| Compound | Case | Theory | Remark | Core-level F 1s binding-energy shift (relative to F bonded to Si in gaseous SiF4) [eV] |
|---|---|---|---|---|
| hydroxylated monoclinic HfO₂(001) surface (7.6 bridging OH/nm²) | F atom (bonded to Si, and to Hf of the surface) of intact adsorbed SiF4, coverage 0.95 per nm² | HSE06 ΔSCF on r2SCAN+rVV10 geometries | not checked against measurements | -3.92 |